TlIn₄Cl₂Br₃ [C2/m, #12] was studied in PBEsol, where its Hill shear modulus equals 5.98 GPa, its Young's modulus (Voigt–Reuss–Hill average) equals 16.42 GPa, its ω_max(Γ) of the simulation cell equals 125.7 cm^-1, its Poisson's ratio (Voigt–Reuss–Hill average) equals 0.372, its v_L (polycrystal) equals 2.449 km s⁻¹ and its polycrystalline shear wave velocity equals 1.104 km s⁻¹.